compound, system, method, remark, band centre of the minority-spin Nb d states in the conduction band above the VBM [eV], onset of the minority-spin Nb d-derived conduction-band states above the VBM [eV], highest energy of the minority-spin Nb d-like states in the conduction band above the top of the valence band [eV], occupancy of the minority-spin Nb d level in the conduction band [%], localisation on Nb of the minority-spin Nb d level resonant in the conduction band [%]
"Nb-doped MgZnO2 (Pmc2₁), 6.25% Nb_Mg, 1.3×10²¹ cm⁻³", "ordered alloy supercell, periodic charge-neutral doping, pristine r2SCAN lattice constants, SOC not included", HSE06 on r2SCAN geometries, not checked against measurements, 6.97, 6.75, 7.47, 0.0, 63
"Nb_Zn-doped MgZnO2 (Pmc2_1, 3.12% of Zn sites, 6.6×10^20 cm^-3)", "ordered alloy supercell, periodic charge-neutral doping, pristine r2SCAN lattice constants, SOC not included", LAK on r2SCAN geometries, not checked against measurements, 5.60, 5.39, 5.90, 0.0, 59